DFT results

| Crystal | Symmetry | Case | Theory | Remark | Result |
|---|---|---|---|---|---|
| rearranged bare monoclinic HfO$_2$(001) after adsorption of 8.5 HBr/nm² | - | removal of one surface atom as H2O(g), 1.05 nm² cell | HSE06//r2SCAN+rVV10 | not checked against measurements; a rebuilt layer, which a real surface needn't reach; an upper bound | minimum removal energy over the sites sampled, any ligands coming from the surface 1.03 eV |
| a-HfO$_2$/a-InGa$_3$Zn$_2$O$_8$ stack | - | Hf atom (bonded to 6 O at 2.04 to 2.22 Å; 5.2 Å from the defect's centre; at the interface) at an O vacancy with added N (charge +4; spin moment 1 μB; at the interface) in a stack | PBEsol ΔSCF on HSE06 geometries | atoms' shifts narrowly missed their lab check; one small model of the interface; includes a wider rearrangement of the stack; atoms move off their sites; the frozen core made Hf's shifts 21% too large in test molecules | initial-state contribution to the Hf 4f core-level shift relative to the same atom without the defect 0.87 eV; final-state component of the Hf 4f CLS vs. the same atom in the defect-free cell -0.03 eV |
| amorphous In-Ga-O with In:Ga = 1:5 | - | O atom (bonded to 3 Ga at 1.82 to 1.96 Å), defect-free, quenched sample 8 | LAK on r2SCAN geometries | such values missed their lab check; a learned potential made the glass | ¹⁷O quadrupolar coupling constant C_Q 5.85 MHz |
| bare molybdenum (110) substrate | - | band of the C-H stretch of CH bonded to two C and three Mo (mixed with the C-H stretch of CH bonded to two C, Mo and Pt; the higher in wavenumber of 2 such; one mode per cell) at the reacting site after the step Pt(MeCp)Me3 → Pt(MeCp)Me2* + Me*, 1.1 nm² cell | PBEsol | not checked against measurements; other bonds also changed, which the equation doesn't show; the product may have lower forms | infrared band strength per cell for out-of-plane polarisation 0.2 km/mol |
| Ga$_7$AlAs$_8$ | F$\bar{4}$3m | Pb$_{\mathrm{Al}}$ defect, an ordered alloy | DD-RSH-CAM | spin-orbit coupling matters here, and is left out; this method missed its lab check | E(0/+) - E$_{VBM}$ 1.50 eV; E$_{CBM}$ - E(0/+) 0.21 eV |
| AlSb | F-43m | O on Sb's site, charge +1, O relaxed off the site, no free-carrier scattering | r2SCAN + T-matrix and Boltzmann transport | this method missed its lab check on dopants that give free carriers; the defect's scattering is probably a little low | defect concentration n$_d$ that lowers κ$_L$ by 10% at 300 K 1.4e+18 per cm³; defect concentration n$_d$ that lowers κ$_L$ by 50% at 300 K 1.7e+19 per cm³ |
| bixbyite In$_2$O$_3$ | Ia$\bar{3}$ | W$_{\mathrm{In}}$–V$_{\mathrm{In}}$ center, charge +1, spin 1/2, on the In site with 6 O at a mean 2.18 Å and the In site with 6 O at a mean 2.19 Å, about C1 symmetry | HSE06 | this charge is never the stable one | sum of In atomic spin populations -0.02 electrons; sum of O atomic spin populations 1.02 electrons; sum of W atomic spin populations 0.00 electrons |
| the reaction vtms* → Si(CH3)3* + CH2CH* on Al/Cu-terminated η2-CuAl(001) (axes b < c < a) | - | vtms: vinyltrimethylsilane, SiC5H12 | rev-vdW-DF2 | not checked against measurements | reaction energy E$_{rxn}$, non-interacting separate adsorbates 0.68 eV |
| 4H-SiC | P63mc | Cl on C's site next to N on C's site, 4H polytype, charge -1, spin 1/2, on the hexagonal site of C and the hexagonal site of C, about C1 symmetry, nucleus: Si with 4 C at 1.88 to 1.90 Å, 2.68 Å from the atom with the most spin | DD-PBE0 on HSE06 geometries | - | net unpaired spin inside the atomic Voronoi polyhedron 0.060 electrons |
| elementary step Ru(CH$_3$CH(CH$_2$)CH$_3$)Cl(CO)$_3$* → Ru(CH$_3$C(CH$_2$)CH$_3$)Cl(CO)$_3$* + H* on the mixed Al/Ru termination of RuAl(110) | - | - | harmonic transition-state theory on r2SCAN+rVV10//rev-vdW-DF2 | the same calculation in rev-vdW-DF2 missed its lab check on barriers; a ligand is bound by another atom than usual; the slab's lower magnetic state isn't used | log10 of the forward rate coefficient in s⁻¹ at 200 °C 1.3; log10 of the forward rate coefficient in s⁻¹ at 300 °C 3.3; log10 of the forward rate coefficient in s⁻¹ at 400 °C 4.7; log10 of the site-normalized backward rate constant in s⁻¹ at unit coverages, 300 °C -3.6 |
| the reaction SiH2I2* → SiH2I* + I* on Ni-terminated δ-Ni2Si(100) (axes b < a < c) precovered with 2.9 CH2CHCH2 per nm² | - | 1.05 nm² cell | harmonic transition-state theory on optB88-vdW//rev-vdW-DF2 | the same calculation in rev-vdW-DF2 missed its lab check on clean surfaces' barriers; the barrier may be too high, as the path starts above the reactants' lowest state; the saddle has no imaginary mode on a rigid slab; the layer rearranges into a higher form than its reference, and a lower one may exist; the barrier may be too low, as DFT didn't follow the whole path | log10(s$_r$) at 300 °C, with s$_r$ the reactive sticking coefficient without blocking by the layer -1.9 |
| fcc iridium (111) junction with a 2-atomic-plane rock-salt TiN(001) liner | - | listed from the bottom up, matched at 16:11:16 surface cells, strained by up to 2.4%, each crystal's close-packed rows turned from the last one's by 4° then 4°, the two leads twinned | PBEsol | the same calculation in r2SCAN missed its lab check; an idealized interface | adhesion energy W$_{ad}$ between the bottom Ir and the TiN film 2.03 J/m² |
| wurtzite CdSe | P63mc | interstitial Pd | r2SCAN+rVV10 with HSE06 band edges | a lower state may be missing | zero-phonon line for electron capture in charge state +1 1.03 eV; relaxation energy for electron capture in charge state +1 0.27 eV; average phonon energy ⟨ħω⟩ for electron trapping at a defect of charge +1 17 meV; lower limit of the Huang-Rhys parameter for electron capture at q = +1 15.6; classical CC-diagram barrier to nonradiative electron trapping by a defect of charge +1 0.52 eV; spectral width of the emission at T = 300 K (e⁻ capture, initial q = +1) 0.28 eV |
| dimerized Si$_{0.5}$Ge$_{0.5}$(100) with OH at the Si end and H at the Ge end of each dimer, on alternating sides of the row | - | etch step (*GeH)(*Si)2Si(OH) + HF(g) + HF(g) → (*Si)2SiF(OH) + *GeH2 + HF(g) (HF breaking the Si-Ge dimer bond, with a second HF as the proton's relay), at the Si that starts bonded to O at 1.66, Si at 2.35, Si at 2.36 and Ge at 2.47 Å, whose 2.47 Å bond breaks, 1.22 nm² cell | transition-state theory on rev-vdW-DF2//r2SCAN+rVV10 | r2SCAN+rVV10 missed its lab check on barriers; a higher saddle may lie on the way; one random arrangement of the alloy | log₁₀ of the surface reaction rate constant k (s⁻¹) from the adsorbed state at 25 °C -10.0; log₁₀ of the surface reaction rate constant k (s⁻¹) from the adsorbed state at 250 °C -0.3; log₁₀ of the surface reaction rate constant k (s⁻¹) from the adsorbed state at 600 °C 4.9 |
| In-Ga-Zn oxide (amorphous, 2:1:1 metal atomic ratio) | - | O atom (bonded to 2 In and 2 Zn; 3.97 Å from the defect) at an O vacancy holding one H (charge -1; as H on metal; the missing O was bonded to 2 In and 1 Ga; nearest metals In at 2.0 Å, In at 2.1 Å, Ga at 2.1 Å, Zn at 2.7 Å and Zn at 3.2 Å) | r2SCAN | such values missed their lab check; a learned potential made the glass; it may ionize in a larger cell; metals trap two of the electrons, and in HSE06 such forms are almost never as stable as charge +1 | ¹⁷O quadrupolar coupling constant C_Q -4.02 MHz; quadrupolar asymmetry 0.69 |
| interstitial Ir in Si-rich a-SiN:H (13 at.% H) | - | mean over cells' lowest sites | HSE06 on r2SCAN geometries | not checked against measurements; the glass is a bond-switching model; an electronic state is unsure | E(0/+) - E$_{VBM}$ 1.24 eV; E(−/0) - E$_{VBM}$ 1.41 eV |